Computed values

Interstitial F next to interstitial F in diamond cubic Si (Fd-3m) (charge 0, C2h symmetry, local vibrational mode: the highest of 2 found about its light atoms) was studied in PBEsol at r²SCAN's lattice (remark: further local modes may be missing), where its harmonic wavenumber for a supercell of 64 lattice sites with single-k-point sampling equals 541 1/cm.
Within r²SCAN+rVV10, the band of the symmetric Ru-C stretch of CH bonded to two C and Ru (one mode per cell) at the reacting site after the step O-H* + Ru(EtCp)(dmpd) → O-Ru(EtCp)* + Hdmpd (dmpd = 2,4-dimethylpentadienyl) on α-cristobalite SiO2(101) with 4.9 single silanols per nm² (1.6 nm² cell) (remark: such values missed their lab check in r2SCAN+rVV10; the product may have lower forms; less sure, as it couples to atoms that were held) is found to have a harm. freq. of 447 1/cm and a ν̃_harm with H replaced by ²H of 415 1/cm.
A defect pair of a Cl dopant on an O site and a native O interstitial (Cl_O–O_i) in corundum (aluminum oxide) (charge +1, C1 symmetry, local vibrational mode: the only one, mainly a stretch of O-O) was studied in DFT-r2SCAN (remark: its lab check passed, but had no case like this; the structure may be metastable in r2SCAN), where its harm. freq. equals 1142 1/cm, its harmonic vibrational frequency with ¹⁸O substituted for ¹⁶O at the defect O atom equals 1111 1/cm and its ω_harm (¹⁶O → ¹⁸O at an O 1.42 Å from the defect O) equals 1113 1/cm.
Within rev-vdW-DF2, the band of the Hf-N stretch of NH2 bonded to Hf (mixed with the rock of NH2 bonded to Hf and Si; motion of the slab's own bonds; one mode per cell) at the reacting site after the step N-HfCl3* + NH3 → N-HfCl2(NH2)* + HCl (earlier: HfCl4 binds at N-H and loses Cl as HCl) on β-Si3N4(0001) (NH2: 6.0 nm⁻², NH: 6.0 nm⁻²) (cell covering 1.5 square nanometres) (remark: such values missed their lab check in r2SCAN+rVV10; the product may have lower forms; less sure, as it couples to atoms that were held) is found to have a harm. freq. of 490 1/cm.
Within r²SCAN+rVV10, the band of the bend of CH bonded to two C (the 7th highest in wavenumber of 9 such; one mode per cell) at the reacting site after the step OH* + aniline → NHPh* + H2O on hydroxylated monoclinic HfO2(-111), with 2.3 terminal OH and 2.3 bridging OH per nm² (1.3 nm² cell) (remark: such values missed their lab check in r2SCAN+rVV10; the product may have lower forms) is found to have a harm. freq. of 920 1/cm.